First-principles data

SnGe2Si5 (space group P3m1) (+0.8% biaxial strain in the (0001) plane) was studied in PET-OMat-S (machine-learned potential), where its energy relative to the unstrained cell equals 1.449 meV/atom and its mean in-plane stress, positive in tension equals 1.234 GPa.

PtCu3Al6 (space group Pm) (+2% uniaxial strain along [001]) was studied in PET-MAD-S 1.6 (machine-learned potential), where its energy relative to the unstrained cell equals 3.356 meV/atom and its uniaxial stress, positive in tension equals 3.540 GPa.

m-zirconium oxide (-0.75% equibiaxial strain in (010)) was studied in rigid-ion Morse (force field), where its energy relative to the unstrained cell equals 1.062 meV/atom and its mean in-plane stress, positive in tension equals -1.979 GPa.

Within PET-OMat-S (machine-learned potential), ordered Ge0.5Si0.5O2 (space group P321) (+2% equibiaxial strain in (0001)) is found to have an energy relative to the unstrained cell of 2.825 meV/atom and a mean in-plane stress, positive in tension of 1.296 GPa.

WO3 (space group Pm-3m) (-3% uniaxial strain along [001]) was studied in PBEsol, where its energy relative to the unstrained cell equals 28.30 meV/atom and its uniaxial stress, positive in tension equals -22.50 GPa.

lead zirconium oxide (space group Amm2) (shear strain of +3.38% between the [001] and [010] directions) was studied in PET-OMAD-S+D3(BJ) (machine-learned potential), where its energy relative to the unstrained cell equals 1.898 meV/atom and its shear stress equals 1.228 GPa.

Within PW91, ordered Si0.5Ge0.25Sn0.25 (space group P3m1) (+2% equibiaxial strain in (0001)) is found to have an energy relative to the unstrained cell of 8.868 meV/atom and a mean in-plane stress, positive in tension of 2.759 GPa.

Within MACE-MPA-0 (machine-learned potential), tungsten monocarbide (space group P63mc) (ε_biax = +3.6% in the (0001) plane, all other strains zero) is found to have an energy relative to the unstrained cell of 63.01 meV/atom and a mean in-plane stress, positive in tension of 20.71 GPa.

Within rigid-ion Morse (force field), BST 50/50 (space group Imm2) (uniaxial strain ∥ [100]: +2.4%, transverse dimensions constant) (remark: doubtful) is found to have an energy relative to the unstrained cell of 6.573 meV/atom and a uniaxial stress, positive in tension of 6.878 GPa.

Y2ScGaN4 (space group R-3m) (ε_[1-100] = -3%, uniaxial) was studied in SevenNet-0+D3(BJ) (machine-learned potential), where its energy relative to the unstrained cell equals 6.728 meV/atom and its uniaxial stress, positive in tension equals -5.806 GPa.

Within GFN1-xTB (tight binding), In2GaAlN4 (space group Pm) (ε_[010] = +2%, uniaxial) is found to have an energy relative to the unstrained cell of 1.721 meV/atom and a uniaxial stress, positive in tension of 1.971 GPa.

SnGeSi2O8 (space group P3) (ε_biax = +2.4% in the (0001) plane, all other strains zero) was studied in rigid-ion Morse (force field), where its energy relative to the unstrained cell equals 9.142 meV/atom and its mean in-plane stress, positive in tension equals 2.917 GPa.